## Sc4CuAgGa6 [Fmm2]
MACE-MPA-0 (machine-learned potential) results
volume per atom: 17.8 Å3/atom

## monoclinic LaHf$_{2}$Zn$_{3}$In$_{6}$ [C2/m]
r2SCAN meta-GGA results
volume per atom: 21.4 Å3/atom

## rhombohedral ZnHg$_{4}$Te$_{5}$ [R3m]
r2SCAN meta-GGA results
theoretical bandgap energy: 0.00 eV

## anatase HfO2 [I41/amd]
r2SCAN meta-GGA results
length of lattice vector a: 3.979 Å
unit-cell parameter c: 10.47 Å
D$_{calc}$: 8.430 g/cm3
average distance from each atom to its closest neighbor: 2.051 Å
d$_{min}$(Hf–first shell): 2.051 Å
longest Hf bond length in the first coordination shell: 2.120 Å
measured: HfO2 (phase not stated): density = 10.2 g/cm³

## monoclinic ScSbO$_{4}$ [C2/m]
DFT (PBEsol) results
volume per atom: 13.7 Å3/atom

## MgHf3N4 [Pm-3m], +2.4% shear strain between [001] and [110]
PET-OMAD-S (machine-learned potential) results
remark: without LO-TO splitting
maximum zone-center phonon frequency (no LO-TO splitting): 549 cm⁻¹

## Ta4Nb3 [P6/mmm], -2.4% biaxial strain in the (0001) plane
r2SCAN meta-GGA results
strain along the (0001) plane normal: 1.926 %

## monoclinic Ca$_{6}$S$_{5}$Se [C2/m], uniaxial strain ∥ [100]: -3%, transverse dimensions constant
DFT (PBEsol) results
strain energy per atom: 7.522 meV per atom
uniaxial normal stress (compression negative): -3.616 GPa

## Sr2CaGaN3 [P4/mmm], +5.4% shear strain between [110] and [001]
DFT-LDA results
theoretical bandgap energy: 0.00 eV

## orthorhombic Sc$_{2}$Se$_{2}$Te [Immm]
DFT-LDA results
volume per atom: 24.9 Å3/atom

## orthorhombic ScAl$_{3}$N$_{4}$ [Amm2], pressure: 5 GPa
PET-MAD-S 1.6 (machine-learned potential) results
average lattice thermal conductivity at room temperature: 97.50 W/m·K
lattice thermal conductivity (κ$_{xx}$ + κ$_{yy}$ + κ$_{zz}$)/3 at room temperature with one isotope per element: 97.58 W/m·K

## orthorhombic La$_{3}$As$_{2}$O [Immm]
LAK results
density of states N(E) averaged over approximately E$_{F}$ ± 0.2 eV: 0.294 states/eV per atom